Formula; Space group; Theory; Calculated band gap [eV]
InTaF6; R-3m; r2SCAN meta-GGA; 4.06